Computed values

Formula; Symmetry; Case; Theory; Remark; Result
Al2In2BAs3P2; Cm; -; r²SCAN; -; ΔE_mix vs. Cm In2Al2BP5 and Cm In2Al2BAs5 15.01 meV atom⁻¹
AlLa2Si; P2_1/m; -; GGA-PBEsol; -; formation energy -0.6 eV atom⁻¹
PdGeS3; C2/m; bismuth incorporated on the germanium sublattice (Bi_Ge), 1 out of 6; r2SCAN+rVV10; -; substitutional energy 1.7 eV
Al3PtRu4Ti2; R3m; neutral ruthenium vacancy (V_Ru) (site 2 of 4), 30-atom supercell, referenced to the pure elements; r2SCAN+SOC; doubtful: it includes the strain energy of another functional's geometry; formation energy E_f 2.8 eV
SnRuCe; C2/m; (0 0 1) slab, 19.2 Å thick; LDA; doubtful: it includes the strain energy of another functional's geometry; surface energy per unit area 1.5 J m-2
GaCoMnTa; F-43m; nickel incorporated on the cobalt sublattice (Ni_Co), 1 out of 8; r²SCAN; -; calculated HOMO-LUMO gap 0.000 eV
AuNa3K2O4; C2/m; neutral native potassium interstitial (K_i), 30-atom supercell, referenced to the pure elements; GGA-PBEsol; -; formation energy E_f 1.7 eV
AgCuPd6Fe2; Cm; -; GGA-PBEsol; -; volume 14 Å³/atom
WZrN2; P-6m2; oxygen incorporated on the nitrogen sublattice (O_N) (next to 2 W and 3 Zr), 1 out of 16; GGA-PBEsol; -; substitutional energy -1.2 eV
FeNa4O3; Cc; neutral sodium vacancy (V_Na) (site 1 of 4), 32-atom supercell, referenced to the pure elements; HSE06; doubtful: it includes the strain energy of another functional's geometry; formation energy E_f 2.1 eV
ZnN6; C2; neutral N vacancy (site 8 of 8), 42-atom cell; r2SCAN+D3(BJ)-ATM; -; "total spin moment per cell 1 μB; highest spin magnetic moment among all atomic sites 0.195 μB"
Tl2PtCl6; Fm-3m; (111) surface, 11.2 Å film; r²SCAN; -; electron affinity 5.1 eV
IrFe4; I4/m; -; GGA-PBEsol; -; "N(E) within ~0.2 eV of EF 0.955 states/eV per atom; spin polarization near the Fermi level 3.21 %; arithmetic mean of the Voigt and Reuss shear moduli 104.1 GPa; modulus of elasticity (Hill average) 268.2 GPa; stiffness matrix element C11 346.7 GPa; stiffness matrix element C12 128.2 GPa"
YMg5; -; thin (101)-oriented layer, ~13 Å thick ({301} of the parent tetragonal lattice), outermost Mg replaced by Cd; GGA-PBEsol; -; vacuum work function 3.8 eV
RuLaNAs; P4/nmm; -; r²SCAN; -; N(E) within ~0.2 eV of EF 0.362 states/eV per atom
ordered Ga0.6Al0.4P0.4As0.6; C2; iron incorporated on the gallium sublattice (Fe_Ga) (next to 3 As and 1 P), 1 out of 9; r²SCAN; -; substitutional energy 1.6 eV
Zn2PdCaGe; C2; gold incorporated on the zinc sublattice (Au_Zn) (5-fold site), 1 out of 10; BLYP; doubtful: it includes the strain energy of another functional's geometry; substitutional energy -0.1 eV
Ga4InPt3La2; C222; tin incorporated on the gallium sublattice (Sn_Ga) (site 1 of 3), 1 out of 12; GGA-PBEsol; -; N(E) within ~0.4 eV of EF 0.535 states/eV per atom
CuAuCs2TeSe; P1; -; HSE06; doubtful: two programs disagree under PBEsol; mean nearest-neighbour (NN) distance of tellurium for a coordination number of 2 2.537 Å
lithium sodium carbonate; P6_3/mmc; -; BLYP; doubtful: it includes the strain energy of another functional's geometry; ΔE_mix vs. P63/mmc Na2CO3 and P63/mmc Li2CO3 63.02 meV atom⁻¹
ordered Ba0.5Sr0.5BF5; Imm2; -; PET-MAD-S 1.6 (machine-learned potential); -; formation energy -3.6 eV atom⁻¹
IrCo3Mo4; Pmm2; -; GGA-PBEsol; -; calculated E_gap 0.0 eV
ordered MgSnP1.5As0.5; C2; germanium incorporated on the phosphorus sublattice (Ge_P) (site 1 of 2), 1 out of 12; r²SCAN; -; "unit-cell edge length a 13.13 Å; b lattice parameter 5.969 Å; c 5.958 Å; mean distance between the dopant and its 4 nearest neighbours 2.654 Å; relative variation of the volume per atom 1.011 %"
sphalerite-type cadmium selenide; -; tellurium incorporated on the cadmium sublattice (Te_Cd), 12.5% Te doping; HSE06; -; "unit-cell edge length a 6.207 Å; mean distance between the dopant and its 4 nearest neighbours 2.936 Å; relative variation of the volume per atom 3.022 %"
LiAgSO4; I-4; Mn substituting for Ag, 1 in 5; LDA+U; doubtful: the moment doesn't fit the electron count, so bands are partly filled on this k-mesh; "total spin moment per cell 5.002 μB; highest spin magnetic moment among all atomic sites 4.657 μB"
CmPd3; Pm-3m; (111) surface, 4.7 Å film; LDA; not the ground state; vacuum work function 4.3 eV
Al4In3N7; Imm2; phosphorus incorporated on the nitrogen sublattice (P_N) (next to 3 Al and 1 In), 1 out of 14; SOGGA11-X; -; "calculated largest Eg near the Fermi energy 3.533 eV; calculated HOMO-LUMO gap 3.533 eV"
AgPd7; Fm-3m; neutral silver-on-palladium antisite (Ag_Pd) (next to 12 Pd), 32-atom cell, Ag-rich growth conditions; mBEEF; doubtful: it includes the strain energy of another functional's geometry; formation energy E_f -0.1 eV
KFrCl2; R-3m; (11-20) slab, 7.0 Å thick; r2SCAN+D3(BJ); -; ionization potential (IP) 5.6 eV
HfGe3O8; C2/m; neutral hydrogen interstitial defect (H_i), 36 atoms/cell; r²SCAN; -; maximum host-atom displacement Δr_max 0.205 Å
VNi2Zn; P4/mmm; Hg substituting for Zn, 1 in 8; r2SCAN+SOC; -; N(E) within ~0.4 eV of EF 0.698 states/eV per atom
TiAg2MgS4; I-4; -; r²SCAN; doubtful; average electron effective mass 1.22 m₀